DFT results

GeI2 (R-3m), sheet, 3 layers; r2SCAN+rVV10; energy of cleavage: 0.2 J m⁻²
Ag$_{2}$AuGaF$_{6}$ (C2/m), neutral interstitial silver (Ag$_\text{i}$), 30-atom cell; HSE; calculated largest eigenvalue gap in the neighborhood of the Fermi level: 1.656 eV; calculated occupied-unoccupied gap: 0.000 eV
ordered In$_{0.25}$Ga$_{0.75}$As$_{0.625}$Sb$_{0.375}$ (P3m1), germanium-for-arsenic substitution (GeAs) (site 3 of 5), 1 in 15; GGA-PBEsol (remark: doubtful); ΔE$_{sub}$: 0.7 eV
CaPd$_{2}$NiGa$_{4}$ (10$\bar{1}$0) surface (R$\bar{3}$m), 6.0 Å film; r²SCAN; WF: 4.2 eV
LiPoO2Br (P21/m), (001) surface, 14.4 Å film; HSEsol; ionization potential (IP): 6.6 eV
sodium hexafluoroiridate(IV) (P$\bar{3}$1m), neutral interstitial iridium (Ir$_\text{i}$), 27-atom cell, from the pure elements; SevenNet-0 (machine-learned potential); energy of formation: 2.3 eV
Zr$_{2}$IrPtSi$_{2}$ (100) surface (Pmn2$_{1}$), 5.8 Å film; r²SCAN; E$_{surf}$: 2.5 J m⁻²
ScTiGe4 (Amm2), (010) surface, 9.3 Å film; BEEF-vdW; calculated band gap E$_{g}$: 0.0 eV
CoNi$_{4}$Cu (101) surface (P4/mmm), 9.6 Å film; r²SCAN; WF: 4.5 eV
ordered AlP$_{0.8}$As$_{0.2}$ (010) surface (Cm), 7.8 Å film; r²SCAN; ionization potential (IP): 5.9 eV
gamma′-trinickel aluminide, germanium-for-aluminum substitution (GeAl), 11.1% Ge; r²SCAN; mean density of states in a window of roughly ±0.4 eV centred on E$_{F}$: 0.620 states/eV per atom; DOS spin polarization near E$_{F}$: -48.88 %; net spin magnetic moment per cell: 7.552 Bohr magnetons; highest spin magnetic moment among all atomic sites: 0.324 Bohr magnetons
La8Al2Ge (C2/m), (100) surface, 8.8 Å film; rev-vdW-DF2; mean density of states in a window of roughly ±0.2 eV centred on E$_{F}$: 1.399 states/eV per atom